{"compound": "gaseous TaCl2", "system": "name: tantalum dichloride", "method": "PBE0-D3(BJ)//ωB97X-D3(BJ)", "remark": "the doublet is spin-contaminated, so the true gap may differ much; a ground state's spin is unsure", "electronic energy of the doublet relative to the quartet [eV]": 0.24}
{"compound": "gaseous PdOBr", "system": "name: bromooxopalladium", "method": "ωB97M-V//ωB97X-D3(BJ)", "remark": "the doublet is spin-contaminated, so the true gap may differ much", "electronic energy of the doublet relative to the quartet [eV]": 0.35}
{"compound": "gaseous MoCl3(NEtMe)⁻", "system": "quartet, anion of: trichloro(ethylmethylamido)molybdenum", "method": "ωB97M-V//ωB97X-D3(BJ)", "electronic energy of the doublet relative to the quartet [eV]": 0.39}
{"compound": "gaseous CoCp(PH3)⁺", "system": "quartet, cation of: (cyclopentadienyl)(phosphine)cobalt", "method": "ωB97M-V//ωB97X-D3(BJ)", "remark": "the doublet is spin-contaminated, so the true gap may differ much", "electronic energy of the doublet relative to the quartet [eV]": 0.42}
{"compound": "gaseous Rh(iPr-amd)⁻", "system": "quartet, anion of: (N,N'-diisopropylacetamidinato)rhodium", "method": "PBE0-D3(BJ)//ωB97X-D3(BJ)", "remark": "the doublet is spin-contaminated, so the true gap may differ much; a ground state's spin is unsure", "electronic energy of the doublet relative to the quartet [eV]": 0.04}
{"compound": "gaseous FeI2(CO)2⁺", "system": "quartet, rearranged, cation of: dicarbonyldiiodoiron", "method": "r2SCAN-D4//ωB97X-D3(BJ)", "remark": "the doublet is spin-contaminated, so the true gap may differ much", "electronic energy of the doublet relative to the quartet [eV]": 0.23}
{"compound": "gaseous NbOF⁻", "system": "quartet, anion of: fluorooxoniobium", "method": "ωB97M-V//ωB97X-D3(BJ)", "remark": "the doublet is spin-contaminated, so the true gap may differ much; a ground state's spin is unsure", "electronic energy of the doublet relative to the quartet [eV]": 0.13}
{"compound": "gaseous IrFCl", "system": "name: chlorofluoroiridium", "method": "PBE0-D3(BJ)//ωB97X-D3(BJ)", "remark": "the doublet is spin-contaminated, so the true gap may differ much", "electronic energy of the doublet relative to the quartet [eV]": 0.46}
{"compound": "gaseous IrBr3⁺", "system": "quartet, cation of: iridium tribromide", "method": "r2SCAN-D4//ωB97X-D3(BJ)", "remark": "a ground state's spin is unsure", "electronic energy of the doublet relative to the quartet [eV]": 0.06}
{"compound": "gaseous Fe(C4H6)(CO)⁻", "system": "quartet, anion of: (butadiene)(carbonyl)iron", "method": "ωB97M-V//ωB97X-D3(BJ)", "remark": "the doublet is spin-contaminated, so the true gap may differ much", "electronic energy of the doublet relative to the quartet [eV]": 0.36}
{"compound": "gaseous NiOCl", "system": "name: chlorooxonickel", "method": "r2SCAN-D4//ωB97X-D3(BJ)", "remark": "the doublet is spin-contaminated, so the true gap may differ much", "electronic energy of the doublet relative to the quartet [eV]": 0.50}
{"compound": "gaseous Ta(OMe)⁻", "system": "quartet, anion of: methoxotantalum", "method": "B2GP-PLYP-D3(BJ)//ωB97X-D3(BJ)", "remark": "the doublet is spin-contaminated, so the true gap may differ much", "electronic energy of the doublet relative to the quartet [eV]": 0.30}
{"compound": "gaseous IrOF3⁻", "system": "quartet, anion of: trifluorooxoiridium", "method": "ωB97M-V//ωB97X-D3(BJ)", "remark": "a ground state's spin is unsure", "electronic energy of the doublet relative to the quartet [eV]": 0.01}
{"compound": "gaseous MoI4⁻", "system": "quartet, anion of: molybdenum tetraiodide", "method": "ωB97M-V//ωB97X-D3(BJ)", "remark": "the doublet is spin-contaminated, so the true gap may differ much", "electronic energy of the doublet relative to the quartet [eV]": 0.44}
{"compound": "gaseous Mo(EtCp)2⁺", "system": "quartet, cation of: bis(ethylcyclopentadienyl)molybdenum", "method": "PBE0-D3(BJ)//ωB97X-D3(BJ)", "electronic energy of the doublet relative to the quartet [eV]": 0.33}
{"compound": "gaseous Ta(NEt2)⁺", "system": "quartet, rearranged, cation of: (diethylamido)tantalum", "method": "r2SCAN-D4//ωB97X-D3(BJ)", "remark": "the doublet is spin-contaminated, so the true gap may differ much; a ground state's spin is unsure", "electronic energy of the doublet relative to the quartet [eV]": 0.23}
{"compound": "gaseous WF2Cl", "system": "name: chlorodifluorotungsten", "method": "r2SCAN-D4//ωB97X-D3(BJ)", "remark": "the doublet is spin-contaminated, so the true gap may differ much", "electronic energy of the doublet relative to the quartet [eV]": 0.18}
{"compound": "gaseous MoCpBr2", "system": "name: dibromo(cyclopentadienyl)molybdenum", "method": "B2GP-PLYP-D3(BJ)//ωB97X-D3(BJ)", "remark": "the doublet is spin-contaminated, so the true gap may differ much", "electronic energy of the doublet relative to the quartet [eV]": 0.28}
{"compound": "gaseous NbBr2", "system": "name: niobium dibromide", "method": "B2GP-PLYP-D3(BJ)//ωB97X-D3(BJ)", "remark": "the doublet is spin-contaminated, so the true gap may differ much", "electronic energy of the doublet relative to the quartet [eV]": 0.55}
{"compound": "gaseous RhCp(thf)⁻", "system": "quartet, in loosely held pieces, anion of: (cyclopentadienyl)(tetrahydrofuran)rhodium", "method": "PBE0-D3(BJ)//ωB97X-D3(BJ)", "remark": "a ground state's spin is unsure", "electronic energy of the doublet relative to the quartet [eV]": 0.22}
{"compound": "gaseous Mo(NtBu)Br2⁻", "system": "quartet, anion of: dibromo(tert-butylimido)molybdenum", "method": "B2GP-PLYP-D3(BJ)//ωB97X-D3(BJ)", "remark": "a ground state's spin is unsure", "electronic energy of the doublet relative to the quartet [eV]": -0.13}
{"compound": "gaseous Re(OH)3⁻", "system": "quartet, anion of: trihydroxorhenium", "method": "ωB97M-V//ωB97X-D3(BJ)", "electronic energy of the doublet relative to the quartet [eV]": 0.18}
{"compound": "gaseous W(NO)", "system": "name: nitrosyltungsten", "method": "PBE0-D3(BJ)//ωB97X-D3(BJ)", "remark": "the doublet is spin-contaminated, so the true gap may differ much; a ground state's spin is unsure", "electronic energy of the doublet relative to the quartet [eV]": 0.35}
{"compound": "gaseous Re(O)H⁻", "system": "quartet, anion of: hydridooxorhenium", "method": "ωB97M-V//ωB97X-D3(BJ)", "remark": "the doublet is spin-contaminated, so the true gap may differ much", "electronic energy of the doublet relative to the quartet [eV]": 0.16}